Y2Cu2In (space group P4/mbm) by r2SCAN → net magnetization 0.00 μ_B/atom
Rh4As2P3Te3 (space group R3) by r2SCAN → theoretical density 7.83 g/cm3, E_compound − E_competing phases 72 meV atom⁻¹, cohesion energy 4.25 eV per atom, DOS at EF 0.37 per eV per atom